First-principles data

Cl–Si bond scission of SiCl* to Cl* + Si* over Rh(111)
functional: r2SCAN+rVV10//rev-vdW-DF2
remark: the same calculation in rev-vdW-DF2 missed its lab check; the slab's lower magnetic state isn't used
activation energy from the adsorbed reactant: 0.81 eV

zinc indium gallium oxide (ZnInGaO4) [R3m, rhombohedral], Sn replacing Ga, ordered model, charge +1, no free-carrier scattering, 1e20 defects/cm³
functional: r2SCAN + T-matrix and Boltzmann transport
remark: this method missed its lab check on dopants that give free carriers; the defect's scattering is probably a little low; the real, disordered material conducts heat much less well
mean phonon-defect scattering rate τ⁻¹ at a frequency of 0.5 THz: 0.0057 ns⁻¹
mean phonon-defect scattering rate τ⁻¹ at a frequency of 1 THz: 0.10 ns⁻¹
mean phonon-defect scattering rate τ⁻¹ at a frequency of 1.5 THz: 0.63 ns⁻¹
mean phonon-defect scattering rate τ⁻¹ at a frequency of 2 THz: 2.4 ns⁻¹
mean phonon-defect scattering rate τ⁻¹ at a frequency of 3 THz: 26 ns⁻¹
mean phonon-defect scattering rate τ⁻¹ at a frequency of 4 THz: 29 ns⁻¹

wurtzite AlN doped with 33.3% Lu on the cation sites, (0001) film at +2% biaxial strain, one quasi-random Al32Lu16N48 cell
functional: r2SCAN+rVV10
effective coordination of Al atoms: 3.9
mean bond length at Al sites: 1.931 Å
effective coordination of Lu atoms: 4.1
mean bond length at Lu sites: 2.188 Å
effective coordination of N atoms: 3.6
mean bond length at N sites: 1.979 Å

F on O's site in amorphous In-Ga-Zn oxide (In:Ga:Zn = 10:1:1), at an O site originally bonded to Ga at 1.86 Å, Ga at 1.87 Å, Zn at 1.97 Å, Fermi level at the conduction band minimum, against ½F2 and ½O2
functional: HISS
remark: a learned potential made the glass; not checked against measurements; one site in one model
energy of formation for charge state +1: -1.15 eV

ML SnTe (structure type: SnS), at +4% strain along the armchair axis with the other axis held, in a form with the polar displacement turned along the zigzag axis, on the polar form's lattice
functional: DFT-PBEsol
remark: not checked against measurements
energy relative to the polar phase: 9.18 meV per 4-atom cell

first-order saddle point on the gas-phase ligand-exchange pathway from WOCl4 + SiH2Cl2 to WH(O)Cl3 + SiHCl3, singlet path
functional: ωB97X-D3(BJ)
interatomic distance R(W-Cl) of the cleaving bond: 2.61 Å
MBO of the breaking W–Cl bond: 0.44
interatomic distance R(Si-H) of the cleaving bond: 1.67 Å
MBO of the breaking Si–H bond: 0.43
distance between the W and H atoms of the bond being made: 1.80 Å
forming-bond W-H Mayer BO: 0.47

OH-terminated monoclinic ZrO2(-111) (4.5 bridging OH nm⁻²), loss peak (mostly the O-H stretch of OH bonded to two Zr; the lower in wavenumber of 2 such) in the infrared difference spectrum (after less before, reacting groups only, field normal to the surface, 20 cm-1 line width) of the step O-H* + MoO2Cl2 → O-MoO2Cl* + HCl, 1.3 nm² cell
functional: r2SCAN+rVV10
remark: such values missed their lab check in r2SCAN+rVV10; the product may have lower forms
harmonic vibrational frequency: 3746 cm-1

D019 Al3Y(0001) with one adsorbed C atom per cell, 137 Å² surface cell
functional: DFT (r2SCAN)
average interfacial Al-C bond length (added atoms to substrate): 1.97 Å
average interfacial Y-C bond length (added atoms to substrate): 2.48 Å

interstitial B at the coincidence interface of NiAl(110) with bcc Ta(110), one solute atom per 0.70 nm², matched at 2:3 surface cells, rotated by 0°, Ta strained by 0.1% and 0.1%
functional: DFT (r2SCAN)
remark: this method missed its lab check; an idealized interface, with no sites tried inside the Ta; the conductor would break within itself first
Rice-Wang embrittlement energy per solute atom, signed negative for embrittlers and positive for cohesion enhancers, solute ending up on the NiAl fracture surface: 1.83 eV
ΔW_sep (solute on the NiAl fracture surface): 0.42 J m⁻²

amorphous SiO2 with 4.1 OH per nm², HfCl4 adsorbed on a full inhibitor layer of 2,2,6,6-tetramethyl-3,5-heptanedione (enol) (bound by Hthd + OH* → C11H19O2* + H2O; 1.4 per nm²), 1.45 nm² cell, gas at 10 Pa
functional: transition-state theory on optB88-vdW//r2SCAN+rVV10
remark: not checked against measurements; one patch of a glass that a learned potential made; the reference layer relaxed to a lower form; the slab has a lower form; with estimated vibrations
log10 of the fractional coverage of physisorbed or chemisorbed intact molecules in equilibrium with the gas at 250 °C, not counting reactions: -3.6

gaseous NHtBu⁺, singlet, rearranged, cation of: tert-butylaminyl radical
functional: ωB97X-D3(BJ)
energy of zero-point vibrations: 3.780 eV

(0001) surface of β-Si3N4 covered by 6.0 NH2 and 6.0 NH per nm², reaction N-SiH2I* + NH3 → N-SiH2(NH2)* + HI (co-reactant's ligand exchange; following N-H* + SiH2I2 → N-SiH2I* + HI; the grafted Si is bonded to one NH of the surface), 1.50 nm² cell
functional: transition-state theory on ωB97M-V//r2SCAN+rVV10 with a CCSD(T) cluster correction
remark: r2SCAN+rVV10 missed its lab check on barriers; the products lie above the transition state
log10 r (r in s⁻¹ per free site), from the gas phase at 1 Torr and 100 °C: -1.3
log10 r (r in s⁻¹ per free site), from the gas phase at 1 Torr and 200 °C: -0.6
log10 r (r in s⁻¹ per free site), from the gas phase at 1 Torr and 300 °C: -0.1
log10 r (r in s⁻¹ per free site), from the gas phase at 1 Torr and 400 °C: 0.2
log10 of the rate constant in s⁻¹ from the adsorbed state at 100 °C: 5.1
log10 of the rate constant in s⁻¹ from the adsorbed state at 200 °C: 6.4

silver cluster (n = 4) on a bare InP(110) substrate, unreacted with the surface
functional: r2SCAN+rVV10
remark: this method missed its lab check; an atom lies within the surface; the flat form isn't level
energy of the heaped or upright form less the flat-lying form: -0.04 eV

reaction [VF(H2O)5]²⁺ ⇌ [VF(OH)(H2O)4]⁺ + H⁺ in aqueous solution
functional: r2SCAN-D4/SMD//B3LYP-D4 with 12 explicit outer waters
remark: the same calculation in ωB97M-V/SMD missed its lab check; the method's mean absolute error on like measurements is 2.6 log units
acid dissociation constant (pKa) at 25 °C: -0.4

a-In–Ga–Zn–O with cation ratio In:Ga:Zn = 3:1:2, Zn atom (neighbours O at 1.89, 2.03 and 2.08 Å; H at 1.63 Å; nearest metal Ga at 2.99 Å; 1.63 Å from the defect) at an O vacancy holding two H (charge 0; as two H on metals; the missing O was bonded to 1 In, 1 Ga and 2 Zn; nearest metals Zn at 1.9 Å, Ga at 1.9 Å, Zn at 2.2 Å, In at 2.8 Å and Ga at 3.4 Å)
functional: LAK on r2SCAN geometries
remark: such values missed their lab check; a learned potential made the glass
⁶⁷Zn quadrupolar coupling constant C_Q: 27.0 MHz
EFG asymmetry parameter η: 0.51

reaction Al(acac)(CH3)* → Al(CH3)* + acac* on Al-terminated RuAl(100), acac: acetylacetonate
functional: harmonic transition-state theory on optB88-vdW//rev-vdW-DF2
remark: the same calculation in rev-vdW-DF2 missed its lab check on barriers
log10(k1/s⁻¹), forward step, T = 200 °C: -7.9
log10(k1/s⁻¹), forward step, T = 300 °C: -3.7
log10(k1/s⁻¹), forward step, T = 400 °C: -1.0
log10 of the reverse rate constant in s⁻¹ at 300 °C, per site at unit coverages: 13.0

aniline adsorbed on a free monolayer of MoS2, coverage 0.72 per nm², intact
functional: r2SCAN+rVV10
remark: not checked against measurements
adsorption energy (negative if bound): -0.64 eV

reaction Si2* → 2 Si* on Si-terminated tetragonal WSi2(112)
functional: optB88-vdW//rev-vdW-DF2
remark: the same calculation in rev-vdW-DF2 missed its lab check; the surface itself rearranges; the saddle has no imaginary mode on a rigid slab
activation energy from the adsorbed reactant: 0.31 eV

pristine Cu(111), reaction [Cl]* + Ru(EtCp)2 → EtCp* + [Cl]Ru(EtCp) (Ru(EtCp)2 = bis(ethylcyclopentadienyl)ruthenium) at a full inhibitor layer of trichloro(propyl)silane (bound by Si(nPr)Cl3 → SiC3H7Cl2* + Cl*; 2.0 per nm²), less one molecule per cell,, 1.48 nm² cell
functional: optB88-vdW//r2SCAN+rVV10
remark: not checked against measurements
reaction energy from the separated reactants to the separated products: 1.70 eV

surface reaction MoBr* + H* = Mo* + HBr* on the (321) facet of Mo
functional: harmonic transition-state theory on optB88-vdW//rev-vdW-DF2
remark: the same calculation in rev-vdW-DF2 missed its lab check on barriers; no saddle, and the path may rise further
log10 of the forward rate coefficient in s⁻¹ per surface site at 200 °C, for unit coverages of the reactants: -15.3
log10 of the forward rate coefficient in s⁻¹ per surface site at 300 °C, for unit coverages of the reactants: -10.1
log10 of the forward rate coefficient in s⁻¹ per surface site at 400 °C, for unit coverages of the reactants: -6.5

gaseous SiMe2I2, name: diiododimethylsilane
functional: ωB97M-V//ωB97X-D3(BJ)
energy change of the cation on relaxation from the neutral geometry (with rearrangement): -0.55 eV

anatase TiO2(101), initially without adsorbates, modified by swapping 2.6 O per square nanometre for 2 Cl apiece, 1.16 nm² cell
functional: r2SCAN+rVV10
mean Bader charge before modification of surface Ti bonded to 1 Cl of the added atoms: 2.31 e
mean net atomic charge (Bader) after modification, surface Ti with 1 added Cl neighbours: 2.29 e
avg. Ti-O back bond length, surface before modification, intact bonds, surface Ti with 1 added Cl: 1.950 Å
final mean length of surviving Ti–O back bonds at surface Ti coordinated by 1 added Cl: 1.947 Å

previously bare (111) facet of bixbyite-phase In2O3 on which O atoms at an areal density of 3.4 nm⁻² have each been replaced with 2 Br, 1.78 nm² cell
functional: r2SCAN+rVV10
remark: a rebuilt layer, which a real surface needn't reach
shift of the vacuum level from the unmodified surface, relative to the potential deep in the slab: 1.10 eV

gaseous Fe(O2CH)2⁺, sextet, cation of: bis(formato)iron
functional: r2SCAN-D4//ωB97X-D3(BJ)
electronic energy of the S = 3/2 state relative to the S = 5/2 state: 0.28 eV

Si(110) surface with all other sites capped by H, band of the antisymmetric stretch of H bonded to two Si (one mode per cell) at the reacting site after the step SiH2Cl* → SiH* + HCl(g) (at two bonded surface atoms (Ge-SiH2Cl and Ge-H)), 1.3 nm² cell
functional: r2SCAN+rVV10
remark: not checked against measurements; this method's intensities are noisy on Si and Ge, and weak ones by twofold or more; the product may have lower forms
surface-normal component of the infrared intensity per cell: 64 km/mol

m-HfO2 (011) slab in vacuum (P21/c, 10 cation layers), bare
functional: LDA on r2SCAN+rVV10 geometries
remark: not checked against measurements
surface energy γ (mean of both faces): 1.83 J m⁻²
E − E(bulk monoclinic P21/c): 426.6 meV per cation
size of the vacuum-level shift from one face to the other: 0.00 eV

LuPtIn intermetallic [P-62m, hexagonal], r2SCAN structure
functional: HSE06 + Boltzmann transport with a constant mean free path
remark: the same calculation in r2SCAN missed its lab check; so anisotropic that a polycrystal's value can lie far from the mean
Hall carrier density at 295 K from the absolute value of the average Hall coefficient: 2.88 ×10²² cm⁻³
Hall mobility per nanometre of carrier mean free path (T = 295 K): 1.45 cm²/Vs

Al(iPr-amd)(CH3)2* dissociation on Al/Ni-terminated NiAl(110) (forming Al(CH3)2* + iPr-amd*), iPr-amd: N,N'-diisopropylacetamidinate
functional: rev-vdW-DF2
remark: this method missed its lab check
activation energy from the adsorbed reactant: 0.09 eV
Ea,app (from the gas-phase reactant): -0.73 eV

ion-pair production in the gas phase (e + Ru(CO)2(N2) → CO⁺ + Ru(CO)(N2)⁻ + e)
functional: r2SCAN-D4//ωB97X-D3(BJ)
remark: not checked against measurements
0 K thermochemical threshold energy: 14.37 eV

antiperovskite CSc3Tl, r2SCAN structure
functional: LAK + Boltzmann transport with a constant mean free path
remark: the same calculation in r2SCAN missed its lab check; its Fermi surface is small, so slight doping could change this greatly
low-field Hall coefficient R0 at T = 295 K: -185 ×10⁻¹⁰ m³/C

a-In–Ga–Zn–O with cation ratio In:Ga:Zn = 5:1:3, O atom (bonded to 1 In, 1 Ga and 2 Zn; 2.56 Å from the defect) at an O vacancy (charge 0; the missing O was bonded to 3 In and 1 Ga; nearest metals In at 2.0 Å, In at 2.1 Å, In at 2.3 Å, Ga at 2.6 Å and In at 3.5 Å)
functional: DFT (r2SCAN)
remark: such values missed their lab check; a learned potential made the glass; it may ionize in a larger cell
¹⁷O quadrupole coupling C_Q (eQV_zz/h): 3.68 MHz
EFG asymmetry parameter η: 0.70

an isolated pair of neutral Se and Hf atoms, lowest electronic state found, spin-unrestricted
functional: scalar-relativistic MP2
remark: unlike r2SCAN's
number of excess majority-spin electrons at a distance of 0.9 Å: 0.00
number of excess majority-spin electrons at a distance of 1.3 Å: 2
number of excess majority-spin electrons at a distance of 1.4 Å: 0.00